First-principles data

tetragonal Sc4Sb2PS (space group No. 123) by GGA-PBEsol -> B_0 85 GPa